Computed values

formula & space group & theory & result \\
\hline
KNbCl6 & F-43m & r²SCAN+rVV10 & ΔE$_{f}$ -1.77 eV per atom \\
TiCo4Al3 & I4/mmm & DFT-r2SCAN & bulk modulus 176 GPa \\
CePtGa$_{4}$ & Cmcm & DFT-r2SCAN & bulk modulus 90 GPa \\
tin(IV) oxide & P3$_{1}$21 & DFT-HSE06 & net spin moment 0.00 μB/atom \\